Within Boltzmann equation in r2SCAN, with Ca's mass set to 118, rock-salt CaTe (Fm-3m) (temperature: 300, mass of: Ca, mass: 118.0) is found to have a Tr(κph)/3 at T = 300 K from the phonon Boltzmann equation at the r2SCAN level, with one atomic species assigned a different mass of 9.85 W/(m·K), a r2SCAN Boltzmann-transport lattice thermal conductivity κl along the best-conducting direction at 300 K after mass substitution on one element of 9.85 W/(m·K), a smallest principal component of the lattice thermal conductivity tensor at 300 K from the Boltzmann transport equation with r²SCAN and a modified mass for one element of 9.85 W/(m·K), a κL,max/κL,min at 300 K (r²SCAN, BTE, mass of one element modified) of 1.00, a mean phonon thermal conductivity of the isotopically pure crystal at 300 K from the Boltzmann transport equation in r2SCAN, with the mass of one element altered of 10.31 W/(m·K) and an average phonon linewidth-to-frequency ratio at 300 K from the r2SCAN Boltzmann transport equation with the mass of one element modified of 0.96 %. Within r2SCAN, Ca3MnO4 (R-3m) is found to have a B0 of 127 GPa. Sb8Se3 (R-3m) was studied in r2SCAN+D4, where its heat of formation equals -0.11 eV per atom. Within PBE0, post-perovskite CaPtO3 is found to have a calculated band-gap energy of 3.94 eV. Within HSE06, La3RhO6 (R-3) is found to have a total magnetic moment per atom of 0.00 μB per atom. zinc-blende CaS was studied in a fit to the RPA's screening (on r2SCAN's bands), where its inverse screening length equals 1.17 Å⁻¹. Nd5AsS5 (C2/m) was studied in r2SCAN, where its D_calc equals 5.41 g/cm³, its energy relative to competing phases equals 20 meV/atom and its density of states at the Fermi level equals 0.28 per eV per atom. Within r2SCAN, TiPbSi (C2/c) is found to have a heat of formation of 0.01 eV per atom. Within the Bethe-Salpeter equation for an X-ray absorption spectrum (on r2SCAN's bands), RbH2I3O9 (P1) (element: O, site: O18) is found to have a Bethe–Salpeter O 1s photoabsorption cross section at the lowest-energy peak of 2.97 Mb. Within r2SCAN, Fe2CuGe2(201) surface (Pnma) is found to have a work function φ of 4.73 eV. alpha-Nd2S3 was studied in HSE06, where its BTE-calculated κ_latt in the direction of easiest heat flow at 300 K (DFT-HSE06) equals 3.72 W/(m·K). Sn(PO4)(OH) (P-1) was studied in r2SCANh, of the electrons alone, at long wavelengths, where its Δn equals 0.043 and its real part of the refractive index equals 1.653. Within HSE06+D3, CaSb4Te7 (P-3m1) is found to have a heat of formation of -0.40 eV per atom. Mg7In5 (C2/m) was studied in anisotropic Eliashberg theory in r2SCAN, where its anisotropic Eliashberg Tc with the r2SCAN functional (incl. SOC correction, if any) equals 1.0 K. Within r2SCANh, LuMoO4 (P2/c) is found to have a largest atomic magnetic moment of 0.46 μ_B, a saturation magnetic polarisation Js of 0.00 T and a ferromagnetic stabilization energy relative to the lowest competing magnetic order of -7 meV per magnetic atom. ullmannite-type BiIrS (temperature: 300, mass of: S, mass: 79.0) was studied in Boltzmann equation in r2SCAN, with S's mass set to 79, where its Tr(κph)/3 at T = 300 K from the phonon Boltzmann equation at the r2SCAN level, with one atomic species assigned a different mass equals 9.47 W/(m·K), its r2SCAN Boltzmann-transport lattice thermal conductivity κl along the best-conducting direction at 300 K after mass substitution on one element equals 9.47 W/(m·K), its smallest principal component of the lattice thermal conductivity tensor at 300 K from the Boltzmann transport equation with r²SCAN and a modified mass for one element equals 9.47 W/(m·K), its κL,max/κL,min at 300 K (r²SCAN, BTE, mass of one element modified) equals 1.00, its mean phonon thermal conductivity of the isotopically pure crystal at 300 K from the Boltzmann transport equation in r2SCAN, with the mass of one element altered equals 9.51 W/(m·K) and its average phonon linewidth-to-frequency ratio at 300 K from the r2SCAN Boltzmann transport equation with the mass of one element modified equals 0.43 %.